Computed values

[PBEsol] ZrTaC2 in C2/m, (010) surface, 6.4 Å film: ⟨d_NN⟩ = 2.133 angstrom, film thickness t from the outermost nuclear positions = 4.801 angstrom, shortest interatomic contact = 2.045 angstrom
[HSE06] YWN3 in Pmc2_1, (010) surface, 17.7 Å thick film: ⟨d_NN⟩ = 1.935 angstrom, film thickness t from the outermost nuclear positions = 16.29 angstrom, shortest interatomic contact = 1.790 angstrom
[HSE06] KTlO2 in R-3m, (11-20) surface, 8.6 Å thick film: ⟨d_NN⟩ = 2.247 angstrom, film thickness t from the outermost nuclear positions = 7.565 angstrom, shortest interatomic contact = 2.023 angstrom
[PBEsol] CaCoPdGe2 in I-4m2, (100) surface, 4.1 Å film: ⟨d_NN⟩ = 2.455 angstrom, film thickness t from the outermost nuclear positions = 2.863 angstrom, shortest interatomic contact = 2.326 angstrom
[r2SCAN] Ta3Al2 in P4/mbm, (100) surface, 10.4 Å film: ⟨d_NN⟩ = 2.607 angstrom, film thickness t from the outermost nuclear positions = 9.155 angstrom, shortest interatomic contact = 2.500 angstrom
[r2SCAN] Ru2CoCuAl2 in P4/mmm, (101) surface, 8.3 Å thick film: ⟨d_NN⟩ = 2.431 angstrom, film thickness t from the outermost nuclear positions = 6.980 angstrom, shortest interatomic contact = 2.365 angstrom
[r2SCAN] Ta2Ru in P4/mmm, (110) surface, 4.5 Å thick film: ⟨d_NN⟩ = 2.582 angstrom, film thickness t from the outermost nuclear positions = 2.232 angstrom, shortest interatomic contact = 2.541 angstrom
[r2SCAN] CaAu3Zn3 in P6_3/m, (0001) surface, 6.3 Å thick film: ⟨d_NN⟩ = 2.614 angstrom, film thickness t from the outermost nuclear positions = 5.437 angstrom, shortest interatomic contact = 2.506 angstrom
[r2SCAN] Ti5Co4Cu in P4/mmm, (101) surface, 11.5 Å thick film (remark: doubtful): ⟨d_NN⟩ = 2.531 angstrom, film thickness t from the outermost nuclear positions = 11.04 angstrom, shortest interatomic contact = 2.411 angstrom
[HSE06] Rb2UO4 in I4/mmm, (100) surface, 4.3 Å thick film: ⟨d_NN⟩ = 2.250 angstrom, film thickness t from the outermost nuclear positions = 2.376 angstrom, shortest interatomic contact = 1.890 angstrom
[r2SCAN] Pd2Al in Pnma, (001) surface, 11.7 Å thick film: ⟨d_NN⟩ = 2.506 angstrom, film thickness t from the outermost nuclear positions = 10.39 angstrom, shortest interatomic contact = 2.432 angstrom
[r2SCAN] Pt4Sn in I4/m, (110) surface, 8.9 Å thick film: ⟨d_NN⟩ = 2.648 angstrom, film thickness t from the outermost nuclear positions = 7.671 angstrom, shortest interatomic contact = 2.639 angstrom
[r2SCAN] ZrPtGe in Pnma, (001) surface, 11.5 Å film: ⟨d_NN⟩ = 2.620 angstrom, film thickness t from the outermost nuclear positions = 10.13 angstrom, shortest interatomic contact = 2.521 angstrom
[r2SCAN] In5PAs4 in I4/mmm, (001) surface, 14.0 Å film: ⟨d_NN⟩ = 2.785 angstrom, film thickness t from the outermost nuclear positions = 11.34 angstrom, shortest interatomic contact = 2.739 angstrom
[r2SCAN] ScZr2Co in Pnma, (001) surface, 8.5 Å thick film: ⟨d_NN⟩ = 2.481 angstrom, film thickness t from the outermost nuclear positions = 6.927 angstrom, shortest interatomic contact = 2.400 angstrom
[r2SCAN] YAgAl4Ge2 in R-3m, (11-20) surface, 6.3 Å thick film: ⟨d_NN⟩ = 2.583 angstrom, film thickness t from the outermost nuclear positions = 4.487 angstrom, shortest interatomic contact = 2.511 angstrom
[r2SCAN] NbPtSi in Pnma, (110) surface, 9.8 Å thick film: ⟨d_NN⟩ = 2.459 angstrom, film thickness t from the outermost nuclear positions = 9.007 angstrom, shortest interatomic contact = 2.331 angstrom
[r2SCAN] Zr3RhGa5 in P-62m, (10-10) surface, 17.2 Å thick film: ⟨d_NN⟩ = 2.611 angstrom, film thickness t from the outermost nuclear positions = 15.86 angstrom, shortest interatomic contact = 2.523 angstrom
[HSE06+D3] In3Ga3SeTe5 in Cm, 2D sheet, 2-layer: ⟨d_NN⟩ = 2.627 angstrom, thickness excluding van der Waals radii = 13.36 angstrom, average spacing between adjacent layers = 7.738 angstrom
[r2SCAN] ZrCuSn in P-6m2, (11-20) surface, 4.4 Å film: ⟨d_NN⟩ = 2.749 angstrom, film thickness t from the outermost nuclear positions = 2.959 angstrom, shortest interatomic contact = 2.743 angstrom
[PBEsol] CoCu2Al4 in Cm, (010) surface, 6.9 Å thick film: ⟨d_NN⟩ = 2.442 angstrom, film thickness t from the outermost nuclear positions = 5.587 angstrom, shortest interatomic contact = 2.329 angstrom
[HSE06+D3] BiSeBr in P3m1, 2D sheet, 4-layer: ⟨d_NN⟩ = 2.905 angstrom, thickness excluding van der Waals radii = 23.13 angstrom, average spacing between adjacent layers = 6.569 angstrom
[PBEsol] La2CoPtGe4 in Amm2, (110) surface, 6.1 Å thick film: ⟨d_NN⟩ = 2.515 angstrom, film thickness t from the outermost nuclear positions = 5.162 angstrom, shortest interatomic contact = 2.250 angstrom
[HSE06] Ca2CdO3 in P-3m1, (10-10) surface, 8.8 Å film: ⟨d_NN⟩ = 2.212 angstrom, film thickness t from the outermost nuclear positions = 7.500 angstrom, shortest interatomic contact = 2.119 angstrom